{"formula": "TiCu2Ga", "sg": "Fm-3m", "case": "(110)-oriented surface, t_film = 4.2 Å", "xc": "PBEsol", "work function [eV]": 4.45}
{"formula": "MgPtSn", "sg": "P-62m", "case": "(10-10)-oriented surface, t_film = 4.3 Å", "xc": "r2SCAN", "remark": "doubtful", "work function [eV]": 4.21}
{"formula": "Ti5Co3Al2", "sg": "P4/mmm", "case": "(110) surface, 4.0 Å film", "xc": "r2SCAN", "remark": "doubtful", "work function [eV]": 4.13}
{"formula": "BaLaAu4", "sg": "P6/mmm", "case": "(11-20)-oriented surface, t_film = 7.1 Å", "xc": "PBEsol", "work function [eV]": 3.49}
{"formula": "Cu3Au-type VPt3", "case": "(311)-oriented surface, t_film = 7.0 Å", "xc": "HSE06", "remark": "doubtful", "work function [eV]": 4.99}
{"formula": "RhAuIn4", "sg": "P4/mmm", "case": "(101)-oriented surface, t_film = 7.4 Å", "xc": "BLYP", "work function [eV]": 3.57}
{"formula": "V5Si", "sg": "Cmmm", "case": "(010)-oriented surface, t_film = 12.2 Å", "xc": "r2SCAN", "work function [eV]": 5.04}
{"formula": "NbCo2Al3", "sg": "P4/mmm", "case": "(110)-oriented surface, t_film = 4.0 Å", "xc": "r2SCAN", "work function [eV]": 4.50}
{"formula": "SrAuP", "sg": "I4_1md", "case": "(100)-oriented surface, t_film = 6.4 Å", "xc": "r2SCAN+D3(BJ)", "remark": "doubtful", "work function [eV]": 3.50}
{"formula": "CaVB4", "sg": "P6/mmm", "case": "(11-20)-oriented surface, t_film = 4.5 Å", "xc": "PBEsol", "work function [eV]": 3.70}
{"formula": "Mg5La2Sc", "sg": "I4/mmm", "case": "(100) surface, 7.5 Å film", "xc": "PBEsol", "remark": "doubtful: the cell's symmetry or starting geometry may have kept it from a lower structure", "work function [eV]": 3.39}
{"formula": "Mo2RhNi", "sg": "Pmmm", "case": "(110)-oriented surface, t_film = 8.8 Å", "xc": "vdW-DF-cx", "work function [eV]": 4.75}
{"formula": "ordered W0.5Mo0.5", "case": "(100)-oriented film, roughly 8 Å in thickness, outermost Mo sites occupied by Ru", "xc": "LDA", "work function [eV]": 4.50}
{"formula": "CoAl12", "sg": "Im-3", "case": "(001)-oriented surface, t_film = 3.7 Å", "xc": "optPBE-vdW", "work function [eV]": 4.12}
{"formula": "YNi4GaAl2", "sg": "R-3m", "case": "(10-10) surface, 5.8 Å film", "xc": "HSE06", "work function [eV]": 3.93}
{"formula": "Cu7Zn2Ga2", "sg": "Imm2", "case": "(010) surface, 16.2 Å film", "xc": "LDA", "work function [eV]": 4.55}